Computed values

1. Ca2Ge2Sb (P4/mbm): r²SCAN+rVV10 formation energy -0.68 eV atom⁻¹
2. ordered Cu2In0.5Al0.5 (F-43m): DFT (r2SCAN) formation energy -0.07 eV atom⁻¹